First-principles data

crystal  case  functional  remark  ΔEr (each adsorbed species calculated separately) [eV]
the reaction CCHCHCO* → CHCHC* + CO* on Ir(100)  -  rev-vdW-DF2  not checked against measurements  -0.69
surface reaction HCOOH_ads → COOH_ads + H_ads on Mo(321) with 7.2 × 10¹⁴ cm⁻² of preadsorbed Cl  1.11 nm² cell  optB88-vdW//rev-vdW-DF2  not checked against measurements; the layer rearranges into a higher form than its reference, and a lower one may exist  -0.49